| Compound | Theory | Result |
|---|---|---|
| cubic Pt(100)/tetragonal TlAlF4(001) interface | r2SCAN+rVV10 | shortest interatomic distance across the interface 2.61 Å; interface dipole potential 1.34 eV |
| P4/mmm CoPt(100) on F-43m AlP(110) | r2SCAN+rVV10 | shortest interatomic distance across the interface 2.27 Å; interface dipole potential -0.280 eV |
| Cmc21 BaMgF4(010) on Imma Zn2SnO4(001) [spinel (100)] | r2SCAN+rVV10 | shortest interatomic distance across the interface 2.08 Å |
| cubic Al(100)/cubic PbSe(100) interface, coincidence cell 2 | r2SCAN+rVV10 | shortest interatomic distance across the interface 2.65 Å; interface dipole potential 0.486 eV |
| cubic Ni(110)/cubic GaSb(110) interface | r2SCAN+rVV10 | shortest interatomic distance across the interface 2.40 Å; interface dipole potential -0.0627 eV |
| Immm Nb3B4(001) on I-42d AgAlTe2(101) | r2SCAN+rVV10 | shortest interatomic distance across the interface 2.34 Å; interface dipole potential -0.777 eV |
| tetragonal TaTe4(100)/tetragonal InGaSb2(100) [zincblende (110)] interface | r2SCAN+rVV10 | shortest interatomic distance across the interface 3.06 Å; interface dipole potential 0.224 eV |
| rhombohedral Ni3S2(10-11)/monoclinic La2Si2O7(001) interface | r2SCAN+rVV10 | shortest interatomic distance across the interface 1.91 Å; interface dipole potential 0.423 eV |
| hexagonal Hf5Si3(10-10)/tetragonal Cu2HgGeS4(001) interface | r2SCAN+rVV10 | shortest interatomic distance across the interface 2.28 Å; interface dipole potential -1.28 eV |
| hexagonal Hf(0001)/cubic Be2C(111) interface, coincidence cell 2 | r2SCAN+rVV10 | shortest interatomic distance across the interface 2.39 Å; interface dipole potential 2.02 eV |
| cubic NdZn(110)/rhombohedral B(01-12) interface | r2SCAN+rVV10 | shortest interatomic distance across the interface 2.18 Å; interface dipole potential -1.30 eV |
| Fm-3m Au(100) on P4/nmm SnO(001), fit 2 | r2SCAN+rVV10 | shortest interatomic distance across the interface 2.57 Å; interface dipole potential 1.29 eV |
| cubic Al(100)/orthorhombic TaVO5(100) interface | r2SCAN+rVV10 | shortest interatomic distance across the interface 1.83 Å; interface dipole potential -1.63 eV |
| cubic Pt(111)/cubic YN(100) interface | r2SCAN+rVV10 | shortest interatomic distance across the interface 2.17 Å; interface dipole potential 2.78 eV |
| orthorhombic ZnCl2(010)/cubic Si(100) interface | r2SCAN+rVV10 | shortest interatomic distance across the interface 2.10 Å; interface dipole potential 0.433 eV |
| tetragonal Mn2Au(001)/orthorhombic Ag3PS4(110) interface | r2SCAN+rVV10 | shortest interatomic distance across the interface 2.32 Å; interface dipole potential -0.643 eV |
| cubic ZnTe(110)/cubic Y3Al5O12(110) interface | r2SCAN+rVV10 | shortest interatomic distance across the interface 1.93 Å |
| TaN(10-11) [P-6m2]/cubic LaN(100) interface | r2SCAN+rVV10 | shortest interatomic distance across the interface 2.00 Å; interface dipole potential 2.12 eV |
| Pm-3m AuZn(110) on Pa-3 ZnSe2(110), fit 2 | r2SCAN+rVV10 | shortest interatomic distance across the interface 2.41 Å; interface dipole potential 0.0432 eV |
| cubic ThO2(111)/cubic Si(111) interface | r2SCAN+rVV10 | shortest interatomic distance across the interface 1.75 Å |
| rhombohedral Bi(01-12)/rhombohedral ZnSnF6(01-12) interface | r2SCAN+rVV10 | shortest interatomic distance across the interface 2.72 Å; interface dipole potential -1.82 eV |
| cubic Al(111)/rhombohedral TlBiS2(0001) interface | r2SCAN+rVV10 | shortest interatomic distance across the interface 2.98 Å; interface dipole potential 0.237 eV |
| Fm-3m PaN(110) on P-4m2 CdZnTe2(112) [zincblende (110)] | r2SCAN+rVV10 | shortest interatomic distance across the interface 2.61 Å; interface dipole potential -1.61 eV |
| cubic ZnAl2O4(100)/cubic InP(100) interface, coincidence cell 2 | r2SCAN+rVV10 | shortest interatomic distance across the interface 2.15 Å |
| tetragonal Ba3SiO5(001)/trigonal SiO2(10-10) interface, coincidence cell 2 | r2SCAN+rVV10 | shortest interatomic distance across the interface 1.57 Å |
| tetragonal TbPO4(110)/cubic Si(111) interface, coincidence cell 2 | r2SCAN+rVV10 | shortest interatomic distance across the interface 1.83 Å |
| monoclinic TaSb2(001)/orthorhombic BaB2Se6(001) interface | r2SCAN+rVV10 | shortest interatomic distance across the interface 2.48 Å; interface dipole potential -0.581 eV |
| Im-3m Ta(100) on C2/m Lu2Si2O7(110) | r2SCAN+rVV10 | shortest interatomic distance across the interface 2.10 Å; interface dipole potential 1.10 eV |
| C2/c Nb2O5(100) on P41212 SiO2(101) | r2SCAN+rVV10 | shortest interatomic distance across the interface 1.62 Å |
| Cmcm VB(111) on Fm-3m CaF2(111) | r2SCAN+rVV10 | shortest interatomic distance across the interface 2.01 Å; interface dipole potential 1.44 eV |
| rhombohedral AgScO2(01-12)/cubic Si(111) interface, coincidence cell 2 | r2SCAN+rVV10 | shortest interatomic distance across the interface 1.68 Å |
| orthorhombic PtGe2(010)/rhombohedral Ge4As2Te7(0001) interface | r2SCAN+rVV10 | shortest interatomic distance across the interface 2.78 Å; interface dipole potential 0.290 eV |